Compound & Symmetry & System & Functional & Remark & Result \\
\hline
the reactant complex of the gas-phase reaction MoOF4 + Si(OCH3)(OSiH3)3 → MoO(OSi(OSiH3)3)F3 + CH3F & - & singlet; second reactant: a molecular model of a methoxy group; surface modeled: silica & ωB97X-D3(BJ) & - & S_rel (298 K, 1 bar, separated reactants as zero) -200.9 J/(mol K); Hirshfeld partial charge summed over the first reactant's atoms -0.04 e \\
near-interface oxygen vacancy in a-HfO₂/a-Al₂O₃ & - & 0.5 Å from interface 2 in a-Al₂O₃, coordinated by 2 Al and 1 Hf & HSE06 & one site in one model & net spin polarization N↑ − N↓ in charge state +1 1 μB; shortest distance between neighbouring atoms across the vacancy, Al-Hf, charge state +1 3.10 angstrom; Hirshfeld spin population of the most spin-polarized atom, Al, charge state +1 0.39 μB \\
gas-phase dissociative electron attachment e⁻ + FeCp(NH2) → Fe(NH2)⁻ + Cp & - & - & B2GP-PLYP-D3(BJ)//ωB97X-D3(BJ) & not checked against measurements & reaction threshold energy from thermochemistry at 0 K 2.77 eV \\
the gas-phase dissociative ionization e⁻ + PtCp(OH) → Pt(OH) + Cp⁺ + 2 e⁻ & - & - & r2SCAN-D4//ωB97X-D3(BJ) & not checked against measurements & reaction threshold energy from thermochemistry at 0 K 11.61 eV \\
Ta₂C & P-3m1 & neutral V(Ta), Ta chemical potential set to that of the pure element & r2SCAN+rVV10 on rescaled r2SCAN geometries & not checked against measurements & energy of formation 5.58 eV \\
wurtzite GaN doped with 33.3% Gd on the cation sites & - & (0001) layer biaxially strained by +3%, one Ga₃₂Gd₁₆N₄₈ quasirandom cell, no configurational averaging & r2SCAN+rVV10 & - & theoretical density 6.778 g/cc; effective polar-mode frequency perpendicular to the c-axis 432 1/cm; effective polar optical phonon frequency parallel to the c axis 365 1/cm \\
gaseous 1-C6H12⁺ & - & doublet, cation of: 1-hexene & ωB97X-D3(BJ) & - & minimum C-H bond length 1.096 angstrom; length of the longest C–H bond 1.102 angstrom; shortest C–C bond 1.405 angstrom; longest bond distance R(C–C) 1.607 angstrom \\
gas-phase ion-pair formation e⁻ + Ru(dmbd)(CO) → Ru(dmbd)⁻ + CO⁺ + e⁻ & - & dmbd: 2,3-dimethylbutadiene & ωB97M-V//ωB97X-D3(BJ) & not checked against measurements & reaction threshold energy from thermochemistry at 0 K 16.04 eV \\
the aqueous cleavage of the Si-O bond of Si(OSiH3)2(OH)-OSiH3 (a cluster model of SiO2) by HF2⁻ & - & 3 further explicit waters, etchant at 1 mol/L, associative path & B3LYP-D4/C-PCM & this method missed its lab check & ΔG at 25 °C from the lower to the upper of the two points defining the ωB97M-V barrier 61.1 kJ mol⁻¹ \\
BaTiO3 & P4mm & tetragonal perovskite structure, in tension along [001], other stresses relaxed & PBEsol & not checked against measurements; in r2SCAN the structure is unstable, or nearly so, even before it's strained; another distortion may set in much earlier; the functionals may not fail in the same way; earlier instabilities weren't tested & engineering tensile strain at peak stress 10 % \\
bilayer of GaSe-type In2SSe (Se-In-In-S from the bottom) on InSe in AbbA AccA stacking & - & stacking notation starts at the bottom, capitals mark anions, common in-plane lattice imposed on the layers & optB86b-vdW & not checked against measurements & potential step (top vacuum minus bottom vacuum) -232.5 mV \\
Ge & - & Cu(Ge), spin magnetic moments of 2 and 1 μB in charge states -1 and -2, respectively & DD-r2SCAN & the spin is unsure; depends on the cell's size; such values missed their lab check & vertical emission energy for radiative electron capture at charge state -1 0.29 eV; vertical absorption energy for exciting an electron from the defect at charge -2 to the conduction band 0.38 eV; vertical emission energy for radiative hole capture at charge state -2 0.33 eV; E_opt (vertical), hole photoionization to the valence band from charge -1 0.42 eV \\
Ir at an Ni site in a-Ni₅₅W₄₅ & - & average over sites & r2SCAN & not checked against measurements; a learned potential made the glass & E_sub with μ_Ir and μ_Ni set to the bulk elements -0.26 eV \\
lone Sc atom on a substrate-free h-BN monolayer having a single vacancy at an B site & - & - & rev-vdW-DF2 on r2SCAN+rVV10 geometries & not checked against measurements; leaving the opening costs more & penetration barrier through the sheet from the landing site 2.17 eV \\
SiMe2Cl2 adsorbed on α-cristobalite SiO2(101) with 4.9 single silanols per nm² & - & coverage 0.61 per nm², intact & HSE06-D3//r2SCAN+rVV10 & the same calculation in r2SCAN+rVV10 missed its lab check & adsorption energy (negative if bound) -0.64 eV \\
gaseous Al(vinyl)3⁻ & - & doublet, anion of: trivinylaluminium & ωB97X-D3(BJ) & - & zero-point vibrational energy (ZPVE) 3.375 eV \\